First-principles data

| Compound | Space group | Functional | Result |
|---|---|---|---|
| C1 Nb2 Si1 | #194 | MACE-MPA-0 (machine-learned potential) | energy of formation -0.59 eV per atom |
| MgLa2CoCd | P4/mmm | DFT (PBEsol) | density of states within about 0.4 eV of the Fermi level 0.836 states/eV per atom |